Computed values

1. hydroxylated monoclinic HfO2(001), with 7.6 bridging OH per nm², surface O atom (bonded to 2 Hf, and to Ta of the adsorbate; 0.6 Å below the adsorbate-free surface's top heavy atom; one of 2 alike) beside the adsorbed product of the step O-H* + Ta(NtBu)(NEt2)3 → O-Ta(NtBu)(NEt2)2* + HNEt2, coverage 0.95 per nm²: r2SCAN ΔSCF on r2SCAN+rVV10 geometries (remark: its lab check passed, but had no case like this; the product may have lower forms) O 1s core ionization energy (relative to the vacuum level of the surface with no adsorbate, calibrated using one experimental peak) 534.88 eV, ΔBE(O 1s) vs. the substrate peak -0.42 eV, O 1s XPS shift due to initial-state effects, measured from the substrate's own peak -0.39 eV, O 1s core-level shift from the substrate line (final-state part only) -0.03 eV
2. hydroxylated α-Al2O3(0001), with 15.3 bridging OH per nm², O atom (in C4H10AlO4; bonded to C and Al; accepting an H bond from O) of the adsorbed product of the step O-AlMe(OiPr)* + O3 → O-Al(OiPr)(OOOMe)* (earlier: AlMe2(OiPr) monomer binds at O-H and loses Me as CH4), coverage 0.73 per nm²: HSE06 ΔSCF on r2SCAN+rVV10 geometries (remark: its lab check passed, but had no case like this; the product may have lower forms) O 1s core ionization energy (relative to the vacuum level of the surface with no adsorbate, calibrated using one experimental peak) 534.65 eV, ΔBE(O 1s) vs. the substrate peak 0.49 eV